Calculated properties

Formula	Symmetry	experimental value	Functional	ΔE$_{f}$ [eV per atom]
LiZnInP$_{2}$	P$\bar{4}$m2, No. 115	-	HSE06	-0.47
tetragonal CuI	-	CuI (marshite, F-43m): formation enthalpy -67.8 kJ/mol (298 K)	optB86b-vdW	-0.11
MnSO4	Cmcm	formation enthalpy -254.6 kcal/mol (298 K, evaluated from literature data)	r²SCAN+U	-1.85
YCuO$_{3}$	Pnma, No. 62	-	r²SCAN+U	-2.29
Pd2Cu5Be5	P-3m1	-	r2SCAN	-0.20
Cu2HgSiTe2Se2	C2	-	r²SCAN+rVV10	-0.22
YGe2Si6O	R-3m	-	r2SCAN	-0.71
K$_{2}$Ba$_{3}$Ta$_{2}$W$_{2}$O$_{15}$	P$\bar{3}$m1, No. 164	-	r2SCAN	-2.92
CaZr$_{2}$N$_{3}$	P$\bar{3}$m1, No. 164	-	r2SCAN	-1.84
CuGaCl$_{4}$	P$\bar{4}$2c, No. 112	-	r²SCAN+D4	-1.14
CuGe$_{2}$P$_{3}$	Cc, No. 9	-	r2SCAN	-0.14
IrSi$_{2}$	Cmce, No. 64	-	rev-vdW-DF2	-0.48